The reaction In-O + H2S → In-SH + H-O of one molecule with one In-O bond in In2O3 (amorphous) (at one 2.36 Å bond picked for a low transition state, with the attacked In bonded to 6 O, and the leaving O to 4 In at angles of 93°, 93° and 134° to the bond) was studied in r2SCAN+rVV10 (remark: this method missed its lab check on reaction energies; a learned potential made the glass; other bonds change too; the search is unsure in glasses with a metal; the molecule falls apart with no barrier), where its energy of reaction from the separated gas molecule and glass, negative when energetically favored equals 1.39 eV.

An O atom (bonded to 1 In, 1 Ga and 1 Zn; 3.56 Å from the defect) at an O vacancy with one H 3.1 Å away (charge -1; as H on metal; the missing O was bonded to 2 Ga and 1 Zn; the metals nearest to the vacant site are In at 1.8 Å, Zn at 2.1 Å, Ga at 2.7 Å, In at 3.0 Å and Ga at 3.1 Å) in amorphous mixed oxide of indium, gallium and zinc in the atomic proportions 1:1:2 was studied in LAK on r2SCAN geometries (remark: such values missed their lab check; a learned potential made the glass; it may ionize in a larger cell; metals trap two of the electrons, and in HSE06 such forms are almost never as stable as charge +1), where its C_Q(¹⁷O) equals 4.54 MHz.